First-principles data

Sc₂NbVSi₂ (P4̄m2) | MACE-MPA-0 (machine-learned potential) | volume 17.5 Å³ per atom